{"compound": "regular Si-O bond in the near-interface region of SiO₂ on the polar surfaces of the 4H polytype of SiC", "system": "1.7 Å into the amorphous SiO2 from interface 1, the Si face, (0001), of 4H-SiC against SiO2, total charge 0, reaction: among the atoms of Si-O + HF, a step that breaks F-H and forms Si-F and O-H", "method": "r2SCAN+rVV10", "remark": "one path at one site in one model; a more direct path may be much lower; not checked against measurements", "energy of the transition state with respect to the neutral site plus free HF [eV]": 1.18}
{"compound": "intact Ga-O bond near the interface of amorphous SiO₂ on (2̄01) β-Ga₂O₃", "system": "0.0 Å into the β-Ga2O3 from interface 1, total charge 0, reaction: Ga-O + HF → Ga-F + H-O", "method": "r2SCAN+rVV10", "remark": "one path at one site in one model; a route with other bond changes is lower; may include a change elsewhere in the stack; not checked against measurements", "energy of the transition state with respect to the neutral site plus free HF [eV]": 0.94}
{"compound": "near-interface oxygen vacancy in a-HfO₂/a-SiO₂, structural model 2", "system": "1.2 Å into the amorphous SiO2 from interface 1, total charge 0, reaction: Si-Si + HF → Si-F + H-Si", "method": "RPBE", "remark": "one path at one site in one model; an end point may not be fully relaxed; may include a change elsewhere in the stack; not checked against measurements", "energy of the transition state with respect to the neutral site plus free HF [eV]": 1.75}
{"compound": "a regular Si-O bond near the interface of amorphous Al2O3 on amorphous SiO2", "system": "0.4 Å into the amorphous Al2O3 from interface 1, total charge 0, reaction: Si-O + HF → Si-F + H-O", "method": "DFT-HSE06", "remark": "one path at one site in one model; an end point may not be fully relaxed; not checked against measurements", "energy of the transition state with respect to the neutral site plus free HF [eV]": 1.70, "final-state energy relative to the isolated neutral site and gas-phase HF [eV]": 0.92}